DFT results

Compound & Space group & System & Method & Remark & Result \\
\hline
clean Si(001)-2×1 & - & band of the Ge-H stretch of GeH bonded to Ge and two Si (one mode per cell) at the reacting site after the step PH3(g) → PH2* + H* (at the two atoms of one dimer (bare Ge and bare Ge)), 2.4 nm² cell & rev-vdW-DF2 & the product may have lower forms & harmonic normal-mode frequency 1985 1/cm \\
Ge(100)-(2×1), with one H on each dimer atom & - & band of the torsion of CH3 bonded to N (mixed with the skeletal bend at Hf bonded to Ge and three N; 3 modes per cell) at the reacting site after the step Ge-H* + Hf(NMe2)4 → Ge-Hf(NMe2)3* + HNMe2, 1.3 nm² cell & r²SCAN+rVV10 & the product may have lower forms & intensity-weighted harmonic frequency ΣI_iω_i/ΣI_i 318 1/cm; harmonic frequency with H replaced by D 272 1/cm \\
α-quartz silica & - & Li_i–C_Si, charge -1, C1 symmetry, local vibrational mode: the highest of 3, mainly a stretch of O-C & HSE06 at r²SCAN's lattice & its lab check passed, but had no case like this & mode frequency (harmonic) 1346 1/cm \\
adsorbate-free Ru(0001) & - & band of the rock of NH2 bonded to two Ru (one mode per cell) at the reacting site after the step NH3 → NH2* + H* (NH3 dissociates at a bond to H), 1.0 nm² supercell & GGA-PBEsol & such values missed their lab check in r2SCAN+rVV10; the product may have lower forms & harmonic normal-mode frequency 630 1/cm \\
cubic Y2O3 & Ia-3 & Al on Y's site next to a vacancy of Y, charge -3, C1 symmetry, local vibrational mode: the 2nd highest of 2 found about its light atoms, mostly of atoms other than the defect's Al & PBEsol at r²SCAN's lattice & its lab check passed, but had no case like this & mode frequency (harmonic) 670 1/cm \\
gaseous IrFCl & - & name: chlorofluoroiridium & ωB97X-D3(BJ) & - & harmonic wave number ν̃ of vibration 1 of 4 in order of increasing energy 104 1/cm; harmonic wave number ν̃ of vibration 2 of 4 in order of increasing energy 105 1/cm; harmonic wave number ν̃ of vibration 3 of 4 in order of increasing energy 434 1/cm; harmonic wave number ν̃ of vibration 4 of 4 in order of increasing energy 660 1/cm \\
β-Si3N4(0001) surface terminated with 6.0 NH2 and 6.0 NH per nm² & - & band of the free N-H stretch of weakly hydrogen-bonded NH2 bonded to Hf and Si (one mode per cell) at the reacting site before the step N-HfCl3* + NH3 → N-HfCl2(NH2)* + HCl (earlier: HfCl4 binds at N-H and loses Cl as HCl), 1.5 nm² supercell & r²SCAN+rVV10 & such values missed their lab check in r2SCAN+rVV10 & harmonic normal-mode frequency 3473 1/cm; harmonic frequency with H replaced by D 2543 1/cm \\
monoclinic HfO2 & P21/c & Sn on Hf's site next to interstitial N, charge 0, at a 3-fold site of O, C1 symmetry, local vibrational mode: the only one, mainly a stretch of O-N & r2SCAN meta-GGA & its lab check passed, but had no case like this & mode frequency (harmonic) 1181 1/cm; harmonic vibrational frequency with the defect's ¹⁴N replaced by ¹⁵N 1161 1/cm; ¹⁸O-labelled mode wavenumber in the harmonic approximation (label replacing one ¹⁶O at 1.33 Å from the N of the defect) 1148 1/cm \\
gaseous AsHCl2⁺ & - & doublet, cation of: dichloroarsine & ωB97X-D3(BJ) & - & harmonic wave number ν̃ of vibration 1 of 6 in order of increasing energy 164 1/cm; harmonic wave number ν̃ of vibration 2 of 6 in order of increasing energy 486 1/cm; harmonic wave number ν̃ of vibration 3 of 6 in order of increasing energy 518 1/cm; harmonic wave number ν̃ of vibration 4 of 6 in order of increasing energy 606 1/cm; harmonic wave number ν̃ of vibration 5 of 6 in order of increasing energy 735 1/cm; harmonic wave number ν̃ of vibration 6 of 6 in order of increasing energy 2231 1/cm \\
IGZO & P2/m & H_i–Li_Zn, Ga and Zn ordered in rows, charge 0, C1 symmetry, local vibrational mode: the 2nd highest of 3, a bend or wag of H across its bond to O & PBEsol at r²SCAN's lattice & - & mode frequency (harmonic) 1234 1/cm \\
gaseous ClNO2 & - & name: nitryl chloride & ωB97X-D3(BJ) & - & harmonic wave number ν̃ of vibration 1 of 6 in order of increasing energy 432 1/cm; harmonic wave number ν̃ of vibration 2 of 6 in order of increasing energy 440 1/cm; harmonic wave number ν̃ of vibration 3 of 6 in order of increasing energy 705 1/cm; harmonic wave number ν̃ of vibration 4 of 6 in order of increasing energy 834 1/cm; harmonic wave number ν̃ of vibration 5 of 6 in order of increasing energy 1385 1/cm; harmonic wave number ν̃ of vibration 6 of 6 in order of increasing energy 1799 1/cm \\
otherwise H-terminated Si0.25Ge0.75(001)-(2×1) & - & band of the antisymmetric Si-H stretch of SiH3 bonded to Si (4 modes per cell) at the reacting site after the step Si2H6(g) → SiH3* + SiH3* (at the two atoms of one dimer (bare Si and bare Si)), 2.5 nm² supercell & GGA-PBEsol & the product may have lower forms & intensity-weighted harmonic frequency ΣI_iω_i/ΣI_i 2141 1/cm \\
otherwise H-covered 3C-SiC(001)-2×1 & - & band of the bend of SiH bonded to two C and Si (the lower in wavenumber of 2 such; one mode per cell) at the reacting site before the step C2H2(g) → C2H2* (at the two atoms of one dimer (bare Si and bare Si)), 1.5 nm² cell & GGA-PBEsol & less sure, as it couples to atoms that were held & harmonic normal-mode frequency 593 1/cm \\
diamond(111) with one C–H bond at each surface C atom & - & band of the antisymmetric Si-C stretch of CH3 bonded to Si (mixed with the rock of CH3 bonded to Si; 2 modes per cell) at the reacting site after the step C-H* + SiMe3(NMe2) → C-SiMe3* + HNMe2, 0.9 nm² supercell & rev-vdW-DF2 & the product may have lower forms & intensity-weighted harmonic frequency ΣI_iω_i/ΣI_i 641 1/cm \\
zincblende cadmium telluride & F-43m & H_i, charge -1, C2v symmetry, local vibrational mode: the 3rd highest of 3, a bend or wag of H across its bonds to Cd and Cd & PBEsol at r²SCAN's lattice & - & harmonic mode frequency ω (64-site supercell, Brillouin zone sampled at one point) 513 1/cm \\
(10-10) face of AlN whose topmost Al atoms each carry one NH2 and whose topmost N atoms each carry one H & - & band of the Al-N stretch of NH2 bonded to Al (mixed with the motion of the slab's own bonds; 2 modes per cell) at the reacting site before the step N-H* + Hf(NEtMe)4 → N-Hf(NEtMe)3* + HNEtMe, 0.9 nm² supercell & GGA-PBEsol & - & intensity-weighted harmonic frequency ΣI_iω_i/ΣI_i 693 1/cm \\
corundum (aluminum oxide) & - & C_i, charge 0, C1 symmetry, local vibrational mode: the highest of 2, mainly a stretch of O-C & r2SCAN meta-GGA & its lab check passed, but had no case like this & mode frequency (harmonic) 1380 1/cm; harmonic frequency with ¹³C substituted for ¹²C at the defect C atom 1350 1/cm; ¹⁸O-labelled mode wavenumber in the harmonic approximation (label replacing one ¹⁶O at 1.31 Å from the C of the defect) 1346 1/cm \\
gaseous HfFCl & - & name: chlorofluorohafnium & ωB97X-D3(BJ) & - & harmonic wave number ν̃ of vibration 1 of 3 in order of increasing energy 65 1/cm; harmonic wave number ν̃ of vibration 2 of 3 in order of increasing energy 383 1/cm; harmonic wave number ν̃ of vibration 3 of 3 in order of increasing energy 646 1/cm \\
wurtzite GaN & P63mc & Fe on Ga's site next to Si on Ga's site, charge +1, C1 symmetry, local vibrational mode: the 3rd highest of 7 & r2SCAN meta-GGA & may lie within the host's longitudinal optical band & mode frequency (harmonic) 772 1/cm; wavenumber ν̃ in the harmonic approximation (Si-30 replacing Si-28 on the defect's Si site) 769 1/cm \\
gaseous Ni(N2)⁻ & - & doublet, in loosely held pieces, anion of: (dinitrogen)nickel & ωB97X-D3(BJ) & - & harmonic wave number ν̃ of vibration 1 of 3 in order of increasing energy 22 1/cm; harmonic wave number ν̃ of vibration 2 of 3 in order of increasing energy 67 1/cm; harmonic wave number ν̃ of vibration 3 of 3 in order of increasing energy 2495 1/cm \\